Relaxed structures from a DFT study of Ni substituting for Cu at the (112)[1-10] symmetric tilt grain boundary in θ-CuAl2

They can include metastable forms and reference structures, such as a clean host or a free molecule. Learned potentials proposed many of the starting structures, and made any amorphous part.

A periodic cell (Al92Cu45Ni), relaxed in r2SCAN with the first 26 atoms held:
138
Lattice="8.4873 4.8752 0 0 9.7504 0 0 0 24.1337" pbc="T T T"
Cu 2.206 10.492 0.028
Al 5.259 6.214 0.235
Cu 5.397 8.657 0.212
Al 5.373 11.349 0.301
Al 1.018 3.475 0.866
Al 1.043 8.431 1.056
Cu 7.33 7.245 1.544
Cu 3.241 7.186 1.645
Cu 7.439 12.091 1.563
Cu 3.236 2.311 1.651
Al 3.938 4.649 1.85
Al 6.684 4.675 1.794
Al 3.839 9.618 1.832
Al 6.823 9.653 1.849
Cu 1.075 7.252 22.241
Cu 5.279 7.357 22.188
Al 4.603 9.841 22.171
Cu 5.276 12.266 22.185
Cu 1.073 2.346 22.286
Al 7.438 8.477 22.813
Al 7.352 13.242 23.09
Al 3.236 3.047 23.456
Al 3.141 7.976 23.458
Al 8.261 5.855 23.911
Al 8.46 10.733 23.936
Cu 2.489 5.522 24.067
Al 1.087 1.111 2.41
Al 1.13 5.884 2.397
Al 5.323 7.294 3.091
Al 5.346 12.127 3.077
Cu 7.452 6.04 3.744
Al 2.424 3.535 3.831
Cu 3.231 6.003 3.82
Al 2.441 8.406 3.83
Al 8.251 8.427 3.787
Cu 3.222 10.895 3.836
Cu 7.49 10.927 3.8
Al 8.255 13.327 3.771
Al 5.35 4.731 4.465
Al 5.351 9.611 4.472
Al 1.096 1.227 5.223
Al 1.116 6.096 5.229
Cu 7.475 4.844 5.847
Al 3.996 2.38 5.909
Cu 3.228 4.81 5.917
Al 3.994 7.25 5.906
Al 6.713 7.279 5.867
Cu 3.231 9.694 5.909
Cu 7.472 9.717 5.872
Al 6.706 12.162 5.872
Al 1.104 3.568 6.541
Al 1.106 8.439 6.527
Al 5.358 4.909 7.293
Al 5.354 9.783 7.313
Al 8.27 6.131 7.93
Al 8.286 11.02 7.932
Cu 3.228 3.625 8.014
Al 2.461 6.069 8.012
Cu 3.229 8.483 7.993
Cu 7.485 8.519 7.953
Al 2.451 10.954 7.988
Cu 7.482 13.399 7.951
Al 5.356 7.24 8.626
Al 5.357 12.131 8.63
Al 1.108 8.705 9.315
Al 1.09 3.686 9.354
Al 6.724 4.971 9.86
Al 6.778 9.885 9.858
Al 3.961 9.707 10.014
Cu 3.208 2.358 10.123
Al 3.864 4.786 10.138
Cu 3.212 7.275 10.133
Cu 7.416 7.369 10.17
Cu 7.421 12.286 10.219
Al 1.05 6.146 10.782
Al 1.15 1.437 11.158
Al 5.356 6.648 11.406
Al 5.248 11.61 11.395
Al 0.242 8.772 11.838
Al 0.009 3.874 11.895
Cu 5.971 9.118 11.995
Cu 6.31 4.145 12.115
Cu 3.091 5.992 12.306
Al 3.22 8.433 12.309
Al 3.058 3.243 12.391
Al 7.457 11.148 12.936
Al 7.47 6.207 13.152
Ni 1.021 2.556 13.626
Cu 1.154 7.379 13.61
Cu 5.241 7.445 13.715
Cu 5.247 12.321 13.723
Al 1.802 10.016 13.842
Al 1.626 4.946 13.892
Al 4.643 5.003 13.892
Al 4.552 9.983 13.925
Al 7.384 8.709 14.46
Al 7.395 13.509 14.476
Al 3.097 2.511 15.109
Al 3.164 7.336 15.148
Al 0.244 1.328 15.795
Al 0.247 6.21 15.845
Cu 1.038 8.601 15.792
Cu 0.997 3.713 15.877
Cu 5.248 3.73 15.902
Al 6.043 6.217 15.895
Cu 5.267 8.627 15.882
Al 6.068 11.097 15.895
Al 3.135 5.021 16.535
Al 3.14 9.904 16.515
Al 7.369 8.541 17.296
Al 7.391 13.409 17.277
Al 1.781 2.471 17.937
Cu 1.016 4.918 17.936
Al 1.775 7.357 17.919
Cu 1.01 9.794 17.895
Cu 5.257 4.936 17.971
Al 4.491 7.38 17.962
Cu 5.256 9.824 17.974
Al 4.487 12.252 17.969
Al 7.384 6.188 18.583
Al 7.385 11.068 18.596
Al 3.127 9.73 19.346
Al 3.137 4.854 19.371
Cu 1.004 1.231 20.008
Al 0.204 3.613 19.994
Cu 1.007 6.118 20.012
Al 0.219 8.501 19.987
Al 6.041 3.68 20.052
Cu 5.26 6.15 20.052
Al 6.029 8.565 20.063
Cu 5.26 11.01 20.071
Al 3.127 2.499 20.687
Al 3.132 7.394 20.681
Al 7.385 5.941 21.375
Al 7.397 10.927 21.4
Al 1.727 4.749 21.909
Al 1.755 9.656 21.92
Al 4.547 4.927 22.078

A periodic cell (Al92Cu45Ni), relaxed in r2SCAN with the first 26 atoms held:
138
Lattice="8.4873 4.8752 0 0 9.7504 0 0 0 24.1337" pbc="T T T"
Cu 2.206 10.492 0.028
Al 5.259 6.214 0.235
Cu 5.397 8.657 0.212
Al 5.373 11.349 0.301
Al 1.018 3.475 0.866
Al 1.043 8.431 1.056
Cu 7.33 7.245 1.544
Cu 3.241 7.186 1.645
Cu 7.439 12.091 1.563
Cu 3.236 2.311 1.651
Al 3.938 4.649 1.85
Al 6.684 4.675 1.794
Al 3.839 9.618 1.832
Al 6.823 9.653 1.849
Cu 1.075 7.252 22.241
Cu 5.279 7.357 22.188
Al 4.603 9.841 22.171
Cu 5.276 12.266 22.185
Cu 1.073 2.346 22.286
Al 7.438 8.477 22.813
Al 7.352 13.242 23.09
Al 3.236 3.047 23.456
Al 3.141 7.976 23.458
Al 8.261 5.855 23.911
Al 8.46 10.733 23.936
Cu 2.489 5.522 24.067
Al 1.085 1.11 2.411
Al 1.129 5.884 2.396
Al 5.323 7.299 3.09
Al 5.343 12.127 3.079
Cu 7.45 6.042 3.745
Al 2.421 3.538 3.827
Cu 3.231 6.011 3.817
Al 2.441 8.412 3.832
Al 8.249 8.428 3.792
Cu 3.219 10.895 3.837
Cu 7.488 10.928 3.8
Al 8.255 13.328 3.771
Al 5.352 4.734 4.46
Al 5.348 9.613 4.476
Al 1.094 1.231 5.226
Al 1.113 6.101 5.225
Cu 7.476 4.844 5.848
Al 3.99 2.385 5.9
Cu 3.229 4.819 5.902
Al 3.994 7.263 5.903
Al 6.717 7.28 5.875
Cu 3.224 9.709 5.919
Cu 7.469 9.718 5.874
Al 6.702 12.162 5.875
Al 1.101 3.577 6.536
Al 1.103 8.444 6.524
Al 5.36 4.915 7.285
Al 5.356 9.791 7.313
Al 8.27 6.127 7.938
Al 8.278 11.016 7.935
Cu 7.464 13.389 7.948
Cu 3.228 3.643 7.982
Al 2.46 6.081 7.995
Cu 3.232 8.49 7.991
Cu 7.497 8.52 7.962
Al 2.457 10.985 8.031
Al 5.359 7.248 8.624
Al 5.312 12.136 8.656
Al 1.098 8.669 9.292
Al 1.133 3.66 9.355
Al 6.744 9.884 9.845
Al 6.725 4.964 9.855
Al 3.897 9.76 10.024
Ni 3.23 2.39 10.11
Al 3.865 4.75 10.114
Cu 3.219 7.276 10.12
Cu 7.416 7.366 10.183
Cu 7.424 12.279 10.225
Al 1.055 6.139 10.733
Al 1.223 1.382 10.976
Al 5.338 6.629 11.389
Al 5.211 11.625 11.374
Al 0.268 8.791 11.824
Al 0.016 3.894 11.867
Cu 5.971 9.11 11.989
Cu 6.33 4.124 12.109
Al 3.072 3.248 12.329
Cu 3.081 5.987 12.278
Al 3.237 8.421 12.304
Al 7.46 11.178 12.874
Al 7.458 6.212 13.077
Cu 1.034 2.547 13.643
Cu 1.153 7.386 13.608
Cu 5.25 7.441 13.708
Cu 5.256 12.322 13.714
Al 1.661 4.975 13.902
Al 4.644 5 13.868
Al 1.806 9.967 13.857
Al 4.55 9.989 13.914
Al 7.352 8.76 14.451
Al 7.407 13.524 14.467
Al 3.141 2.514 15.126
Al 3.167 7.341 15.146
Al 0.225 1.306 15.832
Al 0.241 6.207 15.844
Cu 1.036 8.595 15.802
Cu 0.994 3.707 15.863
Cu 5.264 3.74 15.893
Al 6.036 6.222 15.881
Cu 5.257 8.631 15.879
Al 6.065 11.101 15.892
Al 3.136 5.023 16.526
Al 3.137 9.906 16.521
Al 7.369 8.537 17.288
Al 7.391 13.409 17.281
Al 1.784 2.47 17.934
Cu 1.016 4.915 17.931
Al 1.778 7.352 17.924
Cu 1.014 9.787 17.908
Cu 5.257 4.939 17.966
Al 4.49 7.381 17.961
Cu 5.257 9.825 17.973
Al 4.488 12.255 17.965
Al 7.384 6.189 18.585
Al 7.386 11.064 18.594
Al 3.138 4.852 19.367
Al 3.13 9.728 19.352
Cu 1.006 1.233 20.011
Al 0.204 3.613 19.991
Al 6.04 3.681 20.05
Cu 1.006 6.113 20.012
Cu 5.261 6.15 20.049
Al 0.219 8.499 19.994
Al 6.028 8.566 20.063
Cu 5.259 11.012 20.069
Al 3.127 2.501 20.689
Al 3.132 7.391 20.683
Al 7.385 5.941 21.375
Al 7.396 10.927 21.399
Al 1.727 4.748 21.91
Al 1.756 9.656 21.921
Al 4.547 4.927 22.077

A periodic cell (Al92Cu45Ni), relaxed in r2SCAN with the first 26 atoms held:
138
Lattice="8.4873 4.8752 0 0 9.7504 0 0 0 24.1337" pbc="T T T"
Cu 2.206 10.492 0.028
Al 5.259 6.214 0.235
Cu 5.397 8.657 0.212
Al 5.373 11.349 0.301
Al 1.018 3.475 0.866
Al 1.043 8.431 1.056
Cu 7.33 7.245 1.544
Cu 3.241 7.186 1.645
Cu 7.439 12.091 1.563
Cu 3.236 2.311 1.651
Al 3.938 4.649 1.85
Al 6.684 4.675 1.794
Al 3.839 9.618 1.832
Al 6.823 9.653 1.849
Cu 1.075 7.252 22.241
Cu 5.279 7.357 22.188
Al 4.603 9.841 22.171
Cu 5.276 12.266 22.185
Cu 1.073 2.346 22.286
Al 7.438 8.477 22.813
Al 7.352 13.242 23.09
Al 3.236 3.047 23.456
Al 3.141 7.976 23.458
Al 8.261 5.855 23.911
Al 8.46 10.733 23.936
Cu 2.489 5.522 24.067
Al 1.087 1.111 2.41
Al 1.131 5.883 2.397
Al 5.322 7.297 3.088
Al 5.345 12.129 3.078
Cu 7.451 6.043 3.744
Al 2.423 3.538 3.833
Cu 3.231 6.006 3.82
Al 2.442 8.409 3.832
Al 8.251 8.43 3.789
Cu 3.223 10.897 3.838
Cu 7.489 10.931 3.799
Al 8.255 13.331 3.771
Al 5.349 4.736 4.464
Al 5.35 9.612 4.472
Al 1.096 1.235 5.222
Al 1.115 6.101 5.228
Cu 7.475 4.853 5.847
Al 3.995 2.386 5.912
Cu 3.227 4.817 5.916
Al 3.994 7.258 5.908
Al 6.712 7.287 5.868
Cu 3.229 9.702 5.912
Cu 7.47 9.724 5.871
Al 6.703 12.168 5.869
Al 1.102 3.576 6.545
Al 1.106 8.45 6.526
Al 5.356 4.918 7.289
Al 5.353 9.798 7.317
Al 8.272 6.144 7.933
Al 8.287 11.031 7.926
Cu 7.482 13.408 7.941
Cu 3.226 3.634 8.015
Al 2.457 6.08 8.009
Cu 3.229 8.494 7.997
Cu 7.484 8.534 7.956
Al 2.45 10.965 7.998
Al 5.354 7.251 8.622
Al 5.353 12.144 8.644
Al 1.103 8.696 9.32
Al 1.088 3.745 9.36
Al 6.723 4.982 9.846
Al 6.777 9.91 9.857
Al 3.96 9.724 10.018
Cu 3.209 2.378 10.131
Al 3.856 4.798 10.135
Cu 3.201 7.277 10.13
Cu 7.414 7.385 10.168
Cu 7.421 12.303 10.202
Al 1.036 6.186 10.868
Al 1.139 1.41 11.046
Al 5.346 6.653 11.389
Al 5.266 11.613 11.43
Al 0.207 8.795 11.845
Al 8.458 8.779 11.894
Cu 5.94 9.103 11.967
Cu 6.268 4.153 12.083
Cu 3.116 6.002 12.328
Al 3.22 8.436 12.302
Al 3.16 3.248 12.407
Al 7.433 6.195 13.125
Al 7.384 11.121 13.074
Cu 1.038 2.535 13.628
Cu 1.128 7.373 13.591
Cu 5.222 7.437 13.706
Ni 5.252 12.317 13.721
Al 1.637 4.963 13.887
Al 4.667 4.964 13.899
Al 1.785 9.951 13.864
Al 4.537 10.03 13.896
Al 7.349 8.694 14.483
Al 7.348 13.501 14.467
Al 3.183 2.5 15.117
Al 3.146 7.324 15.136
Al 0.222 1.296 15.835
Al 0.235 6.184 15.848
Cu 1.01 8.58 15.797
Al 6.045 11.113 15.849
Cu 1.014 3.686 15.861
Cu 5.261 3.742 15.923
Al 6.028 6.228 15.897
Cu 5.237 8.627 15.872
Al 3.129 5.016 16.536
Al 3.123 9.89 16.513
Al 7.364 8.531 17.286
Al 7.388 13.404 17.29
Al 1.783 2.459 17.931
Cu 1.01 4.902 17.932
Al 1.769 7.343 17.918
Cu 1.01 9.779 17.906
Cu 5.253 4.939 17.979
Al 4.482 7.383 17.963
Cu 5.255 9.826 17.961
Al 4.488 12.252 17.976
Al 7.383 6.187 18.588
Al 7.383 11.057 18.59
Al 3.129 9.726 19.346
Al 3.134 4.851 19.372
Cu 1.004 1.227 20.011
Al 0.202 3.607 19.993
Cu 1.004 6.109 20.011
Al 0.216 8.494 19.991
Al 6.04 3.68 20.055
Cu 5.259 6.152 20.053
Al 6.026 8.565 20.06
Cu 5.259 11.007 20.067
Al 3.126 2.497 20.687
Al 3.131 7.391 20.682
Al 7.384 5.941 21.377
Al 7.396 10.927 21.399
Al 1.726 4.747 21.909
Al 1.756 9.655 21.92
Al 4.545 4.928 22.078

A periodic cell (Al92Cu45Ni), relaxed in r2SCAN with the first 26 atoms held:
138
Lattice="8.4873 4.8752 0 0 9.7504 0 0 0 24.1337" pbc="T T T"
Cu 2.206 10.492 0.028
Al 5.259 6.214 0.235
Cu 5.397 8.657 0.212
Al 5.373 11.349 0.301
Al 1.018 3.475 0.866
Al 1.043 8.431 1.056
Cu 7.33 7.245 1.544
Cu 3.241 7.186 1.645
Cu 7.439 12.091 1.563
Cu 3.236 2.311 1.651
Al 3.938 4.649 1.85
Al 6.684 4.675 1.794
Al 3.839 9.618 1.832
Al 6.823 9.653 1.849
Cu 1.075 7.252 22.241
Cu 5.279 7.357 22.188
Al 4.603 9.841 22.171
Cu 5.276 12.266 22.185
Cu 1.073 2.346 22.286
Al 7.438 8.477 22.813
Al 7.352 13.242 23.09
Al 3.236 3.047 23.456
Al 3.141 7.976 23.458
Al 8.261 5.855 23.911
Al 8.46 10.733 23.936
Cu 2.489 5.522 24.067
Al 1.086 1.111 2.409
Al 1.129 5.883 2.398
Al 5.322 7.294 3.092
Al 5.347 12.13 3.077
Cu 7.452 6.039 3.745
Al 2.424 3.539 3.832
Cu 3.23 6.003 3.819
Al 2.44 8.407 3.827
Al 8.252 8.427 3.788
Cu 3.224 10.9 3.835
Cu 7.489 10.929 3.801
Al 8.255 13.328 3.774
Al 5.35 4.733 4.469
Al 5.356 9.613 4.468
Al 1.095 1.228 5.219
Al 1.117 6.1 5.232
Al 4.001 2.389 5.904
Cu 3.227 4.823 5.922
Cu 7.476 4.846 5.853
Al 3.999 7.255 5.892
Al 6.718 7.278 5.874
Cu 3.234 9.7 5.898
Cu 7.477 9.716 5.874
Al 6.713 12.164 5.882
Al 1.105 3.567 6.534
Al 1.104 8.451 6.526
Al 5.366 4.915 7.299
Al 5.361 9.787 7.303
Al 8.275 6.129 7.944
Al 8.29 11.016 7.931
Cu 3.237 3.62 8.004
Al 2.479 6.098 8.036
Cu 3.232 8.496 7.96
Cu 7.475 8.507 7.956
Al 2.458 10.958 7.984
Cu 7.5 13.405 7.963
Al 5.369 12.134 8.632
Al 5.318 7.247 8.65
Al 1.099 3.688 9.317
Al 1.156 8.657 9.331
Al 6.723 4.988 9.864
Al 6.772 9.874 9.851
Al 3.953 9.656 10.002
Cu 3.232 2.361 10.115
Al 3.871 4.835 10.089
Ni 3.229 7.283 10.118
Cu 7.429 7.38 10.206
Cu 7.417 12.28 10.223
Al 1.111 6.182 10.676
Al 1.157 1.384 11.016
Al 5.287 6.727 11.358
Al 5.248 11.542 11.397
Al 0.116 3.937 11.847
Al 0.211 8.782 11.844
Cu 6.107 9.104 12.048
Cu 6.254 4.13 12.081
Cu 3.077 5.953 12.269
Al 3.164 8.384 12.267
Al 3.127 3.282 12.363
Al 7.483 11.178 12.917
Al 7.438 6.245 13.004
Cu 1.049 2.545 13.631
Cu 1.134 7.395 13.627
Cu 5.25 7.45 13.706
Cu 5.248 12.317 13.718
Al 1.687 4.989 13.939
Al 4.65 5.024 13.887
Al 1.797 9.96 13.85
Al 4.541 9.964 13.879
Al 7.363 8.745 14.448
Al 7.389 13.56 14.459
Al 3.142 2.509 15.136
Al 3.162 7.349 15.137
Al 0.228 1.309 15.825
Cu 1.025 8.601 15.808
Cu 0.992 3.704 15.862
Cu 5.262 3.745 15.894
Al 0.221 6.211 15.851
Al 6.044 6.231 15.89
Cu 5.252 8.632 15.875
Al 6.046 11.097 15.878
Al 3.134 5.031 16.528
Al 3.133 9.903 16.519
Al 7.366 8.539 17.285
Al 7.385 13.41 17.281
Al 1.783 2.47 17.932
Cu 1.013 4.917 17.929
Al 1.773 7.354 17.925
Cu 1.01 9.789 17.909
Cu 5.254 4.942 17.968
Al 4.487 7.383 17.961
Cu 5.253 9.826 17.969
Al 4.485 12.256 17.963
Al 7.381 6.192 18.585
Al 7.382 11.064 18.593
Al 3.134 4.851 19.367
Al 3.128 9.73 19.351
Cu 1.004 1.234 20.011
Al 0.203 3.614 19.99
Al 6.038 3.681 20.049
Cu 1.004 6.114 20.012
Al 0.217 8.499 19.995
Cu 5.258 6.151 20.051
Al 6.027 8.566 20.062
Cu 5.258 11.012 20.067
Al 3.126 2.502 20.689
Al 3.131 7.391 20.682
Al 7.384 5.941 21.375
Al 7.395 10.927 21.399
Al 1.726 4.747 21.909
Al 1.755 9.656 21.922
Al 4.546 4.927 22.078

A periodic cell (Al92Cu45Ni), relaxed in r2SCAN with the first 26 atoms held:
138
Lattice="8.4873 4.8752 0 0 9.7504 0 0 0 24.1337" pbc="T T T"
Cu 2.206 10.492 0.028
Al 5.259 6.214 0.235
Cu 5.397 8.657 0.212
Al 5.373 11.349 0.301
Al 1.018 3.475 0.866
Al 1.043 8.431 1.056
Cu 7.33 7.245 1.544
Cu 3.241 7.186 1.645
Cu 7.439 12.091 1.563
Cu 3.236 2.311 1.651
Al 3.938 4.649 1.85
Al 6.684 4.675 1.794
Al 3.839 9.618 1.832
Al 6.823 9.653 1.849
Cu 1.075 7.252 22.241
Cu 5.279 7.357 22.188
Al 4.603 9.841 22.171
Cu 5.276 12.266 22.185
Cu 1.073 2.346 22.286
Al 7.438 8.477 22.813
Al 7.352 13.242 23.09
Al 3.236 3.047 23.456
Al 3.141 7.976 23.458
Al 8.261 5.855 23.911
Al 8.46 10.733 23.936
Cu 2.489 5.522 24.067
Al 1.086 1.11 2.41
Al 1.129 5.883 2.397
Al 5.322 7.295 3.091
Al 5.345 12.129 3.076
Cu 7.45 6.041 3.745
Al 2.423 3.538 3.831
Cu 3.231 6.005 3.819
Al 2.439 8.408 3.83
Al 8.25 8.429 3.788
Cu 3.221 10.897 3.837
Cu 7.487 10.93 3.799
Al 8.253 13.329 3.772
Al 5.348 4.732 4.465
Al 5.349 9.614 4.47
Al 1.093 1.229 5.222
Al 1.114 6.1 5.227
Al 3.995 2.384 5.91
Cu 3.227 4.815 5.916
Cu 7.471 4.849 5.85
Al 3.992 7.255 5.906
Al 6.709 7.283 5.866
Cu 3.226 9.698 5.909
Cu 7.469 9.722 5.87
Al 6.702 12.167 5.874
Al 1.102 3.573 6.535
Al 1.099 8.445 6.527
Al 5.356 4.92 7.3
Al 5.348 9.789 7.311
Al 8.267 6.138 7.934
Cu 7.48 8.524 7.948
Al 8.278 11.025 7.933
Cu 3.228 3.629 8.012
Al 2.456 6.077 8.007
Cu 3.224 8.489 7.991
Al 2.447 10.96 7.993
Cu 7.476 13.406 7.955
Al 5.35 7.249 8.638
Al 5.356 12.136 8.633
Al 1.091 3.711 9.338
Al 1.098 8.699 9.313
Al 6.755 9.885 9.849
Al 6.731 4.987 9.874
Al 3.927 9.706 10.027
Cu 3.209 2.371 10.125
Al 3.895 4.803 10.112
Cu 3.203 7.283 10.132
Cu 7.415 7.384 10.166
Cu 7.414 12.288 10.223
Al 1.049 6.16 10.758
Al 1.13 1.408 11.05
Al 5.353 6.676 11.431
Al 5.245 11.579 11.402
Al 0.233 8.787 11.85
Al 0.026 3.898 11.865
Cu 6.013 9.118 12.015
Cu 6.292 4.117 12.104
Cu 3.087 5.97 12.283
Al 3.292 8.391 12.337
Al 3.123 3.29 12.376
Al 7.466 11.154 12.933
Al 7.39 6.202 13.185
Cu 1.043 2.525 13.621
Cu 1.149 7.382 13.61
Ni 5.253 7.426 13.71
Cu 5.242 12.32 13.728
Al 1.646 4.971 13.907
Al 4.66 5.045 13.895
Al 1.827 9.949 13.852
Al 4.584 9.948 13.934
Al 7.306 8.705 14.444
Al 7.406 13.499 14.481
Al 3.137 2.501 15.141
Al 3.212 7.332 15.098
Al 0.239 1.286 15.828
Al 0.236 6.197 15.846
Cu 1.054 8.576 15.804
Cu 0.978 3.696 15.851
Cu 5.261 3.74 15.9
Al 6.036 6.248 15.865
Cu 5.256 8.632 15.906
Al 6.062 11.104 15.906
Al 3.13 5.023 16.521
Al 3.135 9.892 16.529
Al 7.372 8.539 17.292
Al 7.392 13.405 17.281
Al 1.78 2.464 17.925
Cu 1.017 4.908 17.927
Al 1.778 7.343 17.921
Cu 1.014 9.778 17.908
Cu 5.26 4.946 17.962
Al 4.489 7.381 17.972
Cu 5.257 9.825 17.983
Al 4.486 12.259 17.969
Al 7.386 6.186 18.581
Al 7.388 11.062 18.597
Al 3.138 4.85 19.362
Al 3.13 9.729 19.357
Cu 1.007 1.23 20.009
Al 0.205 3.609 19.987
Al 6.041 3.682 20.049
Cu 1.007 6.108 20.011
Al 0.219 8.494 19.994
Cu 5.263 6.148 20.051
Al 6.031 8.566 20.068
Cu 5.26 11.015 20.071
Al 3.127 2.502 20.688
Al 3.132 7.387 20.681
Al 7.387 5.941 21.375
Al 7.397 10.927 21.4
Al 1.728 4.746 21.909
Al 1.755 9.655 21.921
Al 4.549 4.926 22.078

A periodic cell (Al92Cu45Ni), relaxed in r2SCAN with the first 26 atoms held:
138
Lattice="8.4873 4.8752 0 0 9.7504 0 0 0 24.1337" pbc="T T T"
Cu 2.206 10.492 0.028
Al 5.259 6.214 0.235
Cu 5.397 8.657 0.212
Al 5.373 11.349 0.301
Al 1.018 3.475 0.866
Al 1.043 8.431 1.056
Cu 7.33 7.245 1.544
Cu 3.241 7.186 1.645
Cu 7.439 12.091 1.563
Cu 3.236 2.311 1.651
Al 3.938 4.649 1.85
Al 6.684 4.675 1.794
Al 3.839 9.618 1.832
Al 6.823 9.653 1.849
Cu 1.075 7.252 22.241
Cu 5.279 7.357 22.188
Al 4.603 9.841 22.171
Cu 5.276 12.266 22.185
Cu 1.073 2.346 22.286
Al 7.438 8.477 22.813
Al 7.352 13.242 23.09
Al 3.236 3.047 23.456
Al 3.141 7.976 23.458
Al 8.261 5.855 23.911
Al 8.46 10.733 23.936
Cu 2.489 5.522 24.067
Al 1.085 1.111 2.409
Al 1.129 5.883 2.397
Al 5.322 7.298 3.091
Al 5.345 12.125 3.078
Cu 7.449 6.045 3.744
Al 2.42 3.533 3.827
Cu 3.231 6.004 3.817
Al 2.44 8.405 3.831
Al 8.248 8.431 3.792
Cu 3.219 10.893 3.835
Cu 7.488 10.926 3.803
Al 8.254 13.328 3.77
Al 5.347 4.732 4.46
Al 5.351 9.613 4.477
Al 1.094 1.226 5.222
Al 1.114 6.094 5.228
Cu 7.47 4.849 5.842
Al 3.993 2.375 5.908
Cu 3.221 4.805 5.908
Al 3.99 7.249 5.905
Al 6.711 7.285 5.872
Cu 3.23 9.693 5.909
Cu 7.47 9.726 5.885
Al 6.701 12.165 5.866
Al 1.093 3.564 6.535
Al 1.103 8.446 6.515
Al 5.35 4.909 7.285
Al 5.345 9.793 7.325
Al 8.252 6.134 7.944
Cu 7.476 13.407 7.931
Cu 3.233 3.606 7.996
Al 2.449 6.063 7.988
Cu 3.219 8.482 7.992
Cu 7.469 8.52 7.96
Al 2.438 10.941 7.992
Al 8.262 11.044 7.963
Al 5.351 7.231 8.629
Al 5.399 12.147 8.655
Al 1.088 3.664 9.322
Al 1.068 8.66 9.297
Al 6.74 4.916 9.873
Al 6.787 9.915 9.87
Al 3.958 9.699 10.023
Cu 3.209 2.353 10.113
Al 3.869 4.78 10.085
Cu 3.206 7.271 10.118
Cu 7.395 7.362 10.184
Ni 7.437 12.273 10.233
Al 1.018 6.133 10.639
Al 1.133 1.373 11.014
Al 5.333 6.611 11.404
Al 5.271 11.631 11.36
Al 0.235 8.748 11.82
Al 0.041 3.884 11.86
Cu 5.987 9.086 11.985
Cu 6.306 4.132 12.125
Cu 3.036 5.939 12.229
Al 3.234 8.383 12.314
Al 3.102 3.264 12.364
Al 7.502 11.207 12.761
Al 7.448 6.201 13.116
Cu 1.044 2.538 13.638
Cu 1.159 7.391 13.627
Cu 5.263 7.45 13.72
Cu 5.246 12.318 13.711
Al 1.802 9.952 13.847
Al 1.648 4.982 13.909
Al 4.626 5.022 13.879
Al 4.553 9.986 13.896
Al 7.355 8.797 14.437
Al 7.407 13.49 14.466
Al 3.141 2.509 15.138
Al 3.173 7.346 15.161
Al 0.232 1.302 15.829
Cu 1.036 8.595 15.81
Cu 0.99 3.706 15.858
Cu 5.264 3.742 15.889
Al 0.233 6.209 15.855
Al 6.042 6.226 15.886
Cu 5.263 8.638 15.88
Al 6.057 11.103 15.891
Al 3.134 5.021 16.526
Al 3.138 9.904 16.523
Al 7.371 8.536 17.285
Al 7.389 13.411 17.282
Al 1.783 2.471 17.933
Cu 1.016 4.915 17.931
Al 1.778 7.352 17.929
Cu 1.013 9.788 17.91
Cu 5.256 4.94 17.965
Al 4.494 7.384 17.961
Cu 5.258 9.827 17.975
Al 4.487 12.256 17.965
Al 7.383 6.192 18.585
Al 7.386 11.065 18.594
Al 3.137 4.851 19.366
Al 3.131 9.731 19.353
Cu 1.005 1.233 20.011
Al 0.203 3.613 19.99
Al 6.039 3.682 20.05
Cu 1.006 6.113 20.013
Cu 5.261 6.15 20.049
Al 0.218 8.499 19.996
Al 6.029 8.566 20.064
Cu 5.26 11.013 20.07
Al 3.127 2.502 20.689
Al 3.132 7.391 20.682
Al 7.385 5.943 21.375
Al 7.396 10.927 21.4
Al 1.727 4.747 21.91
Al 1.755 9.656 21.922
Al 4.547 4.927 22.077
